Calculated properties

TM run on tetragonal In3P2N in I-4m2 finished: average volume per atom = 21.7 Å^3/atom
MACE-MPA-0 (machine-learned potential) run on hexagonal ordered Ba0.25Ca0.75Se in P63/mmc finished: bulk modulus B0 = 46 GPa
r²SCAN+SOC run on rhombohedral Na4SrAs2 in R-3m finished: average volume per atom = 25.4 Å^3/atom
PET-OMat-S (machine-learned potential) run on Rb3VSe4 in I-43m (remark: without LO-TO splitting) finished: highest-frequency Γ mode without LO–TO splitting = 354 cm⁻¹
TPSS run on tetragonal TaW2Mo3 in P4/mmm finished: E_f = -0.10 eV/atom
DFT-HSE06 run on SrMgAg2Zn2 in P-3m1 finished: E_f = -0.21 eV/atom
rVV10 run on monoclinic Bi3AsS3Te3 in Pm finished: lowest zone-center optical phonon frequency (negative if imaginary) = -130.2 cm⁻¹
SevenNet-0 (machine-learned potential) run on tetragonal MgCu4P2 in P42/mnm, under biaxial strain of -2.4% in the (001) plane finished: lowest zone-center optical phonon frequency (negative if imaginary) = 68.84 cm⁻¹
PET-OMAD-S (machine-learned potential) run on monoclinic ordered Al0.5Ga1.5O3 in Cm finished: average volume per atom = 10.3 Å^3/atom
PET-OMAD-S (machine-learned potential) run on ZnCd3C4N8 in R-3m finished: bulk modulus B0 = 98 GPa
DFT-HSE06 run on Mo2SSe3 in P-3m1 finished: calculated bandgap = 0.00 eV
DFT-r2SCAN run on tetragonal FePtNi2 in P4/mmm finished: E_f = -0.24 eV/atom
DFT-r2SCAN run on orthorhombic ordered Sc0.8Ga0.2N in Immm finished: E_f = -1.76 eV/atom
r²SCAN+SOC run on tetragonal HfWGeSi3 in P4mm finished: near-Fermi-level density of states (DOS, window half-width ≈ 0.2 eV) = 0.246 states/eV per atom
DFT-r2SCAN run on orthorhombic Cd2HgZnTe4 in Pmm2 finished: directional harmonic mean hole mass ⟨1/mh*⟩⁻¹ = 0.166 mₑ
DFT-HSE06 run on Sc2NaCuO4 in R-3m, 1 + 1 superlattice finished: E_f = -2.66 eV/atom